- tetragonal Al2SiTe (space group P-4m2, #115): DD-RSH-CAM with spin-orbit coupling theoretical excess of the least direct gap over the band gap by DD-RSH-CAM 0.91 eV
- tetragonal CuGa2AsS2 (space group I-4m2, #119): DD-RSH-CAM with spin-orbit coupling theoretical excess of the least direct gap over the band gap by DD-RSH-CAM 0.00 eV
- rhombohedral ordered Mg0.8Hg0.2S (space group R3m, #160): DD-RSH-CAM with spin-orbit coupling theoretical excess of the least direct gap over the band gap by DD-RSH-CAM 0.00 eV
- tetragonal ordered CdSn0.5Si0.5P2 (space group I-4, #82): DD-RSH-CAM with spin-orbit coupling theoretical excess of the least direct gap over the band gap by DD-RSH-CAM 0.00 eV
- monoclinic Sr2Mg(BO3)2 (space group C2/m, #12): DD-RSH-CAM with spin-orbit coupling theoretical excess of the least direct gap over the band gap by DD-RSH-CAM 0.00 eV
- hexagonal ZnTe (zinc telluride) (space group P6_422, #181): DD-RSH-CAM with spin-orbit coupling theoretical excess of the least direct gap over the band gap by DD-RSH-CAM 0.02 eV
- orthorhombic MgGa2S4 (magnesium thiogallate) (space group Imma, #74): DD-RSH-CAM with spin-orbit coupling theoretical excess of the least direct gap over the band gap by DD-RSH-CAM 0.00 eV
- triclinic Na4BaTi2Si10B2O30 (space group P-1, #2): DD-RSH-CAM with spin-orbit coupling theoretical excess of the least direct gap over the band gap by DD-RSH-CAM 0.00 eV